{"formula": "HfSn2S2Se4", "sg": "Cm", "xc": "r²SCAN+D3(BJ)", "volume per atom [Å3/atom]": 25}
{"formula": "Zn2Co2CuO5", "sg": "Amm2", "xc": "PET-OMat-S (machine-learned potential)", "volume per atom [Å3/atom]": 11}
{"formula": "PtVTiS₆", "sg": "Cm, No. 8", "xc": "PBEsol+DMFT", "maximum dynamically screened moment of a d shell in the paramagnetic state [Bohr magnetons]": 0.889, "largest instantaneous d-electron local moment [Bohr magnetons]": 1.912, "quasiparticle mass renormalization": 1.823}
{"formula": "Ga₆PdBa", "sg": "P4/mmm, No. 123", "case": "(001)-plane biaxial strain: -1%", "xc": "PET-OMAD-S (machine-learned potential)", "volume per atom [Å3/atom]": 20}
{"formula": "NiIrHfSi₂", "sg": "Cccm, No. 66", "xc": "LDA", "remark": "doubtful: it includes the strain energy of another functional's geometry", "enthalpy of formation [eV/atom]": -0.8}
{"formula": "C₂H₆Br₅SeTa", "sg": "Cmc2₁, No. 36", "case": "(100)-plane biaxial strain: +1.6%", "xc": "DD-r²SCANH", "calculated minimum direct energy gap [eV]": 4.120}
{"formula": "AsF3", "sg": "P63", "case": "at 4 GPa", "xc": "r²SCAN+D3(BJ)", "volume per atom [Å3/atom]": 13}
{"formula": "HBr₃", "sg": "P2₁/m, No. 11", "xc": "HSE06+BSE", "median optical transition energy [eV]": 6.777}
{"formula": "NiAg2Cu2Ir2", "sg": "P1", "case": "Cm order with 46% unlike pairs", "xc": "HSE12s", "calculated electronic band gap [eV]": 0.0}
{"formula": "HgAg₂GeS₄", "sg": "I4̄2m, No. 121", "xc": "GGA-PBEsol", "enthalpy of formation [eV/atom]": -0.2}
{"formula": "MgK2SiTeSe3", "sg": "Cm", "xc": "GGA-PBEsol", "strong optical absorption onset E_onset at 10 μm⁻¹ [eV]": 3.030, "optical reflectivity at a wavelength of 589 nm [%]": 21.44, "index of refraction n for 589 nm light": 2.725, "optical extinction coefficient at a wavelength of 589 nm": 0.000, "index of refraction n for 193 nm light": 1.974, "optical extinction coefficient at a wavelength of 193 nm": 2.135}
{"formula": "CsBrF₆", "sg": "R3̄m, No. 166", "xc": "r²SCAN", "c33 [GPa]": 22.29, "c44 [GPa]": 7.06, "Poisson's ratio (Voigt–Reuss–Hill average)": 0.315, "isotropic aggregate VP [km s⁻¹]": 2.439, "vt (polycrystal) [km s⁻¹]": 1.267, "Debye temperature ΘD from the average sound velocity [K]": 159.9}
{"formula": "Al₄Nb", "sg": "I4/m, No. 87", "xc": "optB88-vdW", "lowest Γ-point phonon frequency excluding acoustic modes (imaginary reported as negative) [cm⁻¹]": 177.0}
{"formula": "Zn₅Hg₃S₇Se", "sg": "P3m1, No. 156", "xc": "HSE06", "calculated electronic band gap [eV]": 1.4}
{"formula": "C₆H₈Al₂O₄", "sg": "P1̄, No. 2", "case": "uniaxial strain ε = +2% along [001]", "xc": "GW (G0W0@HSE06)", "calculated electronic band gap [eV]": 5.2}
{"formula": "BaMg5Au2", "sg": "Immm", "xc": "OFR2", "density of states within about 0.2 eV of the Fermi energy [states/eV per atom]": 0.577}
{"formula": "Hf₂AgN₃", "sg": "P3̄m1, No. 164", "xc": "LDA", "volume per atom [Å3/atom]": 12}
{"formula": "ZnNiCo₂Sc₄", "sg": "R3̄m, No. 166", "case": "uniaxial strain ε = +1.5% along [11̄00]", "xc": "r²SCAN", "mean transverse strain ε_trans [%]": -0.459}
{"formula": "MnCuRbTe₂", "sg": "I4̄m2, No. 119", "xc": "PBEsol+SOC", "net spin moment [μB/atom]": 1.0}
{"formula": "CO2", "sg": "Pbcn", "case": "at 4.5 GPa", "xc": "r²SCAN-L", "electron effective mass [m0]": 0.81}
{"formula": "CrCsTe₂", "sg": "R3m, No. 160", "xc": "WC", "electron effective mass [m0]": 0.33}
{"formula": "W₃TaTi", "sg": "Fmm2, No. 42", "xc": "r²SCAN", "enthalpy of formation [eV/atom]": 0.0}
{"formula": "Ni₄Mn", "sg": "I4/m, No. 87", "xc": "MEAM (force field)", "volume per atom [Å3/atom]": 11}
{"formula": "Ga3BP4", "sg": "P-4m2", "case": "Pmm2 order", "xc": "r²SCAN", "a-axis lattice constant [Å]": 3.667, "lattice constant c [Å]": 10.66, "density [g/cm^3]": 3.984, "mean NN distance [Å]": 2.242}
{"formula": "Sc₂SiSe", "sg": "R3̄m, No. 166", "xc": "HSEsol+SOC", "calculated electronic band gap [eV]": 0.0}
{"formula": "MnNa₂S₂", "sg": "Ibam, No. 72", "xc": "PET-OMat-S (machine-learned potential)", "remark": "not the ground state; without LO-TO splitting", "highest-frequency Γ mode without LO–TO splitting [cm⁻¹]": 319}
{"formula": "ilmenite-type SnCaO₃", "case": "ε_biax = -4.5% in the (0001) plane, all other strains zero", "xc": "GLLB-SC", "electron effective mass [m0]": 0.47}
{"formula": "InV₂FeN", "sg": "P4/mmm, No. 123", "case": "120° spin-spiral state", "xc": "GGA-PBEsol", "mean NN distance [Å]": 2.124}
{"formula": "IrLaMgGe₂", "sg": "F222, No. 22", "case": "ordered I4̄m2 structure", "xc": "GGA-PBEsol", "volume per atom [Å3/atom]": 19}
{"formula": "MgScCsF₆", "sg": "P312, No. 149", "xc": "SevenNet-0 (machine-learned potential)", "bulk elastic modulus [GPa]": 28}
{"formula": "C6H4BCl3N2S", "sg": "C2/m", "xc": "r²SCAN+D3(BJ)", "remark": "doubtful", "directionally averaged hole effective mass (harmonic mean) [m0]": 2.479}
{"formula": "Sr2Cr2O5", "sg": "Pmmm", "case": "spins ferromagnetic", "xc": "r²SCAN", "remark": "doubtful: the run may have ended in a false, metastable or unconverged electronic or spin state", "density of states within about 0.2 eV of the Fermi energy [states/eV per atom]": 0.415, "spin polarization near the Fermi level [%]": 76.53, "largest single-site spin moment (m_max) [Bohr magnetons]": 2.518}